Simulation summary

Crystal & Space group & Theory & Remark & net spin moment [μB per atom] \\
\hline
TiHg & P4/nmm & PBEsol & - & 0.00 \\
KNaTe & Pnma & HSE06+D3 & - & 0.00 \\
LuMgSn & I4/mmm & r2SCAN+rVV10 & - & 0.00 \\
Mo₆Be₂C₇ & R3m & r2SCAN & - & 0.00 \\
SrCo₂O₄ & P2₁/m & r2SCAN+U & - & 0.00 \\
Ba₂HfSbO₆ & Cmmm & r2SCAN & - & 0.00 \\
RbAsTe₂ & R3̄m & r2SCAN & - & 0.00 \\
tetragonal TlInSe₂ & I4/mcm & r2SCAN & - & 0.00 \\
LuGe2 & Cmcm & r2SCAN & - & 0.00 \\
HoScB4 & Pmmm & r2SCAN & 4f moments left out & 0.00 \\
PClF₂ & P2₁/m & r2SCAN & - & 0.00 \\
K₃AgO & Pm3̄m & r2SCAN+rVV10 & - & 0.00 \\
NiPdAs & P6̄2m & r2SCAN & - & 0.00 \\
CrFe2Pt & P4/mmm & r2SCAN & - & 0.48 \\
YSbBr₆ & P3̄1m & HSE06+D3 & - & 0.00 \\
ZnInGaO₄ & R3m & r2SCAN+rVV10 & - & 0.00 \\
RaNH & I4mm & PBEsol & - & 0.00 \\
Pt₂AlSn₂ & P4̄m2 & PBEsol & - & 0.00 \\
ordered LiBr₀.₅Cl₀.₅ & R3̄m & r2SCAN+D4 & - & 0.00 \\
Na₂S & P6₃mc & PBEsol & - & 0.00 \\
Sc₂Hf₂N₂S₃ & R3̄m & r2SCAN & - & 0.00 \\
Tl₂CdAs₂Te₅ & R3m & r2SCAN & - & 0.00 \\
RhPtBe₂ & Fm3̄m & r2SCAN & - & 0.00 \\
PbGe₅Te₆ & Cm & r2SCAN+rVV10 & - & 0.00 \\